Calculated properties

- TiWSe2Te2 [P3m1, no. 156]: SCAN+rVV10 atomic volume 23.8 A^3/atom
- Mg4LaCd [P4/mmm, no. 123]: DFT (PBEsol) lowest zone-center optical phonon frequency (negative if imaginary) 64.50 cm⁻¹
- ZnAl4As4Se [R3m, no. 160]: evGW0@r²SCAN calculated VBM–CBM gap 2.32 eV
- CaTiF6 (calcium hexafluorotitanate) [Fm-3m, no. 225]: DFT (PBEsol) formation energy from the elements -3.66 eV/atom
- ZrCuSn [P63mc, no. 186], +1.5% (0001) biaxial strain, out-of-plane dimension fixed: DFT (LDA) density of states within about 0.2 eV of the Fermi energy 0.387 states/eV per atom
- Al5Bi2As2Sb [R3m]: PET-OMAD-S (machine-learned potential) Hill-averaged shear modulus G_H 24.24 GPa, modulus of elasticity (Hill average) 62.77 GPa, elastic tensor component C11 84.82 GPa, elastic tensor component C12 34.30 GPa, elastic tensor component C13 31.23 GPa, elastic tensor component C33 95.96 GPa
- AcRhH6 [R-3m, no. 166]: r²SCAN+D3(BJ)-ATM+SOC harmonic average of the effective mass of holes over crystal directions 0.498 m₀
- ZrSn2S6 [R-3, no. 148]: vdW-DF3-opt2 atomic volume 23.0 A^3/atom
- CaHe2HfF6 [Fm-3m, no. 225]: PET-MAD-S 1.6 (machine-learned potential) Hill-averaged shear modulus G_H 16.25 GPa, modulus of elasticity (Hill average) 44.35 GPa, elastic tensor component C11 138.1 GPa, elastic tensor component C12 13.14 GPa, elastic tensor component C44 3.39 GPa, Poisson's ratio (Hill) 0.365
- TiRhPtIn [I-4m2, no. 119]: PET-OMat-S (machine-learned potential) incompressibility 169 GPa
- YSbOS2 [P4/nmm, no. 129]: rVV10 (remark: without LO-TO splitting) highest phonon wavenumber at q = 0 (without LO–TO splitting) 515 cm⁻¹
- In4LiI5 [R-3m, no. 166]: HISS+SOC average electron effective mass 0.36 m₀